Computed values

Within r2SCAN+rVV10, the band of the bend of OH bonded to Si (mixed with the motion of the slab's own bonds; Si-O stretch of OH bonded to Si; the 2nd highest in wavenumber of 3 such; one mode per cell) at the reacting site before the step O-H* + Si(nPr)(OMe)3 → O-Si(OMe)3* + C3H8 on amorphous SiO2 surface carrying 4.1 × 10¹⁴ OH/cm² (cell area 1.5 nm²) (remark: such values missed their lab check in r2SCAN+rVV10; one small patch, and a learned potential made the glass; less sure, as it couples to atoms that were held) is found to have a harmonic wavenumber of 870 cm-1.